r2SCAN meta-GGA gives a Zn atom (bonded to 4 O; 3.87 Å from the defect) at an O vacancy (charge 0; the missing O was bonded to 1 Ga and 2 Zn; nearest metals Ga at 1.4 Å, Zn at 1.8 Å, Zn at 1.9 Å, Ga at 2.9 Å and Ga at 3.0 Å) in amorphous InGaZnO$_4$ quenched at 3 K/ps (remark: such values missed their lab check; a learned potential made the glass) a ⁶⁷Zn NMR quadrupolar coupling parameter C_Q of 26.1 MHz and an EFG asymmetry parameter η of 0.61.